HSE06 ΔSCF on r2SCAN geometries predicts that a Ga atom (neighbours O at 1.87, 1.93, 1.98, 1.99 and 2.07 Å; nearest metal Ga at 2.90 Å) in amorphous InGaZnO4 generated with a cooling rate of 3 K/ps (defect-free, quenched sample 4) (remark: not checked against measurements; a learned potential made the glass) has a Ga 2p core-level shift (CLS) from the mean Ga binding energy in the pristine film of 0.40 eV.

PBEsol with a finer k-mesh on r2SCAN+rVV10 geometries gives a wurtzite AlN(0001) film sandwiched between Si-terminated CoSi2(111) electrodes under short-circuit conditions (8 cation planes thick, fluorite-type CoSi2 strained to fit the film, abrupt single-domain model) (remark: the same calculation in r2SCAN+rVV10 missed its lab check; an electrode reconstructed; includes any change in the interface's bonding) an electron barrier with polarization pointing away from the electrode minus that with it pointing toward the electrode of -0.39 eV.

r2SCAN-D4//ωB97X-D3(BJ) gives the gas-phase reaction Al(CH3)3 + SiH(OSiH3)3 → AlH(CH3)2 + Si(CH3)(OSiH3)3 (second reactant: a molecular model of a hydride; surface modeled: silica) (remark: not checked against measurements) a Δ_rH(298 K) of -14.7 kJ mol⁻¹.

r²SCAN gives an O atom (bonded to 4 In; 3.47 Å from the defect) at an O vacancy (charge +2; the missing O was bonded to 2 In and 1 Ga; nearest metals In at 2.4 Å, In at 2.5 Å, Ga at 3.0 Å, In at 3.2 Å and Ga at 3.4 Å) in indium gallium oxide (amorphous, 3 In per 1 Ga) (remark: such values missed their lab check; a learned potential made the glass) an oxygen-17 quadrupolar coupling C_Q of 3.64 MHz and a quadrupolar asymmetry parameter η_Q of 0.10.

PBE0-D3(BJ) gives the gas-phase reaction IrF3 → IrF2 + F a reactant Ir-F distance to the leaving group of 1.843 angstrom, a Wiberg-Mayer bond order to the leaving group (total) of 0.82, a relaxed bond stiffness (inverse compliance) of the bond being cleaved of 472 N/m, a Bader fragment charge of the leaving ligand before dissociation of -0.50 e and an electronic bond dissociation energy without fragment relaxation of 321 kJ mol⁻¹.

transition-state theory on r2SCAN+rVV10 gives the reaction O-[C3H9Si]* + MoF6 → O-MoF5* + [C3H9Si]F at a full inhibitor layer of (dimethylamino)trimethylsilane (bound by SiMe3(NMe2) + H* → SiC3H9* + C2H7N; 2.7 per nm²), less one molecule per cell, on a-Al2O3 (7.2 OH/nm²) (1.11 nm² cell, gas at 10 Pa) (remark: not checked against measurements; an unconfirmed saddle; one patch of a glass that a learned potential made; the slab has a lower form; with estimated vibrations) a log10 of the pre-exponential factor for the reaction from the adsorbed state in s⁻¹ at 400 °C of 13.2 and a base-10 logarithm of the unimolecular rate constant from the adsorbed state in s⁻¹ at 400 °C of 4.8.

r2SCAN ΔSCF gives interstitial hydrogen adjacent to interstitial hydrogen (H_i–H_i) in ordered Hf0.5Zr0.5O2 [Pc] (polar orthorhombic phase, Hf and Zr in alternate (001) planes, charge -2, atom: O with 2 Hf at 2.05 to 2.44 Å, 2 Zr at 2.09 to 2.33 Å and 2 O at 2.45 to 2.50 Å, 2.2 Å from the defect) (remark: such values missed their lab check) a ΔE_B(O 1s) relative to the same site in the perfect lattice of -0.48 eV, a ΔE_B(O 1s) relative to the perfect-crystal O site average of -0.70 eV, an initial-state term of ΔE_B(O 1s) (defective minus perfect crystal, same site) of -0.41 eV and a final-state contribution to the O 1s core-level shift relative to the same site in the perfect crystal of -0.07 eV.

r²SCAN gives interstitial nitrogen diffusion in Ti [P6_3/mmc] (at the highest saddle for diffusion along [001], N next to 5 Ti) a d_min(N-Ti) of 1.93 angstrom, a N offset from the nearest ideal Ti position of 1.55 angstrom and a site-to-site distance d for the N jump of 1.66 angstrom.

r2SCAN-D4//ωB97X-D3(BJ) predicts that the gas-phase silylation Mo(CH2CHCH2)Cp(CO)2 + Si2H6 → Mo(SiH3)Cp(CO)2 + SiH3CH2CHCH2 (remark: not checked against measurements) has a Δ_rH(298 K) of 52.4 kJ mol⁻¹.

r2SCAN on HSE06 geometries predicts that gold incorporated on the silicon sublattice (AuSi) in beta-Si3N4 [P6_3/m] (charge 0, spin 1/2, about C1 symmetry, nucleus: N with 3 Si at 1.73 to 1.74 Å, 2.67 Å from the atom with the most spin) (remark: the ground state is unsure; in a test radical the isotropic part was over 25% off the all-electron value) has an isotropic ¹⁴N hfcc of 3.98 MHz and an axial part b of the ¹⁴N hyperfine interaction (A∥ = a_iso + 2b) of 1.76 MHz.

DD-RSH-CAM predicts that carbon incorporated on the oxygen sublattice (CO) in hexagonal La2O3 [P-3m1] (on the 1a site with 6 La + 6 O neighbours at a mean 2.94 Å) has a d_NN(C–La) at q = 0 of 2.79 angstrom, a displacement of C from the lattice site in charge state 0 of 0.00 angstrom, a d_NN(C–La) at q = -1 of 2.73 angstrom, a displacement of C from the lattice site in charge state -1 of 0.00 angstrom, a d_NN(C–La) at q = -2 of 2.67 angstrom and a displacement of C from the lattice site in charge state -2 of 0.00 angstrom.

HSE06-D3(BJ)//r2SCAN+rVV10 gives the reaction Ga(CH3)3(g) → Ga(CH3)2* + CH3* (dissociative adsorption; Ga(CH3)2 goes to the Ge atom and CH3 to the Si atom) at the two atoms of one dimer (bare Si and bare Ge) on otherwise H-covered Si(001)-2×1 (2.36 nm² cell) (remark: not checked against measurements) an adsorption energy prior to reaction, negative for binding of -0.79 eV and an energy of reaction, from isolated reactants to product of -2.88 eV.

B2GP-PLYP-D3(BJ)//ωB97X-D3(BJ) predicts that the gas-phase dissociative electron attachment e⁻ + S(O)H2 → S(O)H + H⁻ (remark: not checked against measurements) has a thermochemical threshold at 0 K of 1.81 eV.

LAK on r2SCAN geometries predicts that a Zn atom (bonded to 4 O; 3.92 Å from the defect) at an O vacancy holding one H (charge +1; as H on metal; the missing O was bonded to 2 In and 2 Zn; nearest metals Zn at 1.9 Å, In at 2.1 Å, In at 2.9 Å, Zn at 3.1 Å and Ga at 3.1 Å) in amorphous mixed oxide of indium, gallium and zinc in the atomic proportions 3:1:2 (remark: such values missed their lab check; a learned potential made the glass) has a ⁶⁷Zn quadrupole coupling constant (C_Q) of 28.8 MHz.

optB88-vdW//rev-vdW-DF2 gives HfSi (201) [Pnma] (outer planes as cut: HfSi/Si/Si/HfSi at depths of 0.0/0.6/0.9/1.6 Å, axes: 6.9 × 3.8 × 5.2 Å) (remark: not checked against measurements) an E_vac − E_F of 4.23 eV.

ωB97X-D3(BJ) gives gaseous MoO2Cl2(SMe2)⁻ (doublet, anion of: dichloro(dimethyl sulfide)dioxomolybdenum) a ZPE of 2.361 eV.

rev-vdW-DF2 gives the reaction CH3OH* + Cl* → CH3O* + HCl* on Rh(111) (remark: not checked against measurements) a ΔE_r (each adsorbed species calculated separately) of 1.32 eV.

r2SCAN-D4//ωB97X-D3(BJ) gives dissociative ionization of gas-phase RuO2I2 by electron impact to give RuOI2⁺ + O + 2e⁻ (remark: not checked against measurements) a thermochemical threshold at 0 K of 13.07 eV.

LDA gives polar orthorhombic (Pca21) ZrO2 with Ge on 3.12% of the cation sites and Ti on 3.12% of the cation sites (stress-free, one quasi-random Zr30GeTiO64 cell, single domain, axis 1 the long one and 3 along the polarization as counted from fluorite) (remark: not checked against measurements) a stiffness coefficient C44 of 81 GPa, a stiffness coefficient C55 of 81 GPa and a stiffness coefficient C66 of 119 GPa.

rev-vdW-DF2//r2SCAN+rVV10 predicts that the reaction SiF4(g) → SiF3* + F* (dissociative adsorption; the two halves go to the two atoms of one dimer) at whichever two nearby dimer atoms give the lowest path (bare Si and bare Si) on clean (001) surface of silicon with 2×1 periodicity (2.36 nm² cell) (remark: r2SCAN+rVV10 missed its lab check on barriers) has an activation energy from the adsorbed state of 0.40 eV, an E_TS relative to separated reactants of 0.13 eV, a reverse barrier of 1.81 eV and a maximum uphill energy along the reaction pathway, from any state to any later one of 0.40 eV.

RPBE//rev-vdW-DF2 gives CH2CHC(a) → CHCHC(a) + H(a) on the Al-terminated (001) face of θ-CuAl2 (remark: not checked against measurements) a ΔE_r (each adsorbed species calculated separately) of 0.54 eV.

RPBE//r2SCAN+rVV10 gives the reaction HF(g) → HF(surface, split or whole) on hydroxylated α-quartz SiO2(0001) with 9.7 geminal silanols per nm², after adsorption of 2.8 HF per nm² (1.44 nm² cell) (remark: not checked against measurements) a mean energy change of the reaction on going from zero to this coverage of -0.55 eV and an average reaction energy from 1.4 per nm² to this coverage of -0.58 eV.

r²SCAN gives P substituting for Co at the coincidence interface of Si-terminated CoSi2(111) with N-terminated WC-type TaN(0001) (substituting for Co 1.8 Å from the interface plane, one solute atom per 0.86 nm², matched at 7:12 surface cells, rotated by 10.9°, TaN strained by -2.2% and -2.2%) (remark: not checked against measurements; an idealized interface, with no sites tried inside the TaN; a lower structure may exist; the clean interface may be only metastable) a segregation energy from substitutional solution in the CoSi2 bulk (negative when the solute is bound) of 0.15 eV.

r²SCAN gives polar orthorhombic (Pca21) ZrO2 with Ti on 6.25% of the cation sites ((111) film at -3% biaxial strain, one quasi-random Zr30Ti2O64 cell, single domain, axis 1 the long one and 3 along the polarization as counted from fluorite) (remark: not checked against measurements) a stiffness coefficient C44 of 87 GPa, a stiffness coefficient C55 of 94 GPa and a stiffness coefficient C66 of 132 GPa.